GeSi₂ (P3m1, no. 156)
functional: HSE06
theoretical widest gap near the Fermi level: 1.108 eV
theoretical gap between filled and empty levels: 1.108 eV